Compound & Symmetry & Case & Functional & Remark & Specific surface energy [J m⁻²] & measured \\
\hline
monoclinic Y2O3 & - & (001) surface, 14.0 Å slab & SevenNet-0 (machine-learned potential) & - & 1.8 & Y2O3 (monoclinic, C2/m): mean surface energy 2.78 J/m² (surface enthalpy) \\
In4N3As & P3m1 & (11-20) surface, 9.2 Å film & N12 & doubtful: it includes the strain energy of another functional's geometry & 0.6 & - \\